Crystal, Space group, Case, Functional, Theoretical band gap [eV]
Nb2Mo, Cmcm, -, HSE06, 0.00
Sr2Ir2AlSi, P4mm, -1.5% biaxial strain in the (001) plane, HSE12, 0.00